First-principles data

Calculations on barium ferroniobate (space group P4/mmm) (under biaxial strain of +3% in the (001) plane) with revPBE yield a magnetization M of 0.45 μ_B/atom.
Calculations on iron thiogallate (space group P-42m) with PBEsol (remark: not the ground state) yield a magnetization M of 0.57 μ_B/atom.
Calculations on thortveitite-type manganese(II) pyrovanadate (under biaxial strain of +2% in the (100) plane) with PBE+U yield a magnetization M of 0.91 μ_B/atom.
With PBE+rVV10L, we obtain for HfCrTiN3 (space group Imm2) a magnetization M of 0.34 μ_B/atom.
Calculations on CrVO3 (space group R3c) with r2SCAN yield a magnetization M of 0.20 μ_B/atom.
With PBE, we obtain for GdRuNiSi2 (space group I-4m2) a magnetization M of 1.42 μ_B/atom.
With optB88-vdW, we obtain for gamma-nickel a magnetization M of 0.61 μ_B/atom. Experimentally, Ni (Fm-3m) has a saturation moment per atom of 0.6 μB (fcc).
With PBE+U, we obtain for EuCrBC (space group Pmmn) a magnetization M of 1.76 μ_B/atom.
Calculations on Lu3V2Si3 (space group Cmcm) with PBE yield a magnetization M of 0.07 μ_B/atom.
Calculations on CsKMnF4 (space group P4/mmm) with PBE+U yield a magnetization M of 0.00 μ_B/atom.
With SCAN, we obtain for Co3Ni3Sb2 (space group P4mm) a magnetization M of 0.54 μ_B/atom.
With PBEsol, we obtain for an isolated sheet of manganic chloride (cell parameters taken from TiCl3) a magnetization M of 1.00 μ_B/atom.
Calculations on dicobalt germanide (space group Pnma) (under biaxial strain of +1% in the (010) plane) with vdW-DF2 yield a magnetization M of 0.35 μ_B/atom.
Calculations on YbReMnSb2 (space group P3m1) (+1.5% strain along [0001], no Poisson relaxation) with SCAN (remark: doubtful; 4f moments left out) yield a magnetization M of 0.54 μ_B/atom.
Calculations on L12 triiron aluminide (space group Pm-3m) (magnetic moments reversed on every other (111) plane) with AM05 yield a magnetization M of 0.00 μ_B/atom. In the lab, Fe3Al (Fm-3m) shows a saturation moment per atom of 1.3 μB.
Calculations on CaCu5-type lanthanum pentanickel (at 4 GPa) with vdW-DF (remark: doubtful: the smearing may have much effect on the result) yield a magnetization M of 0.16 μ_B/atom.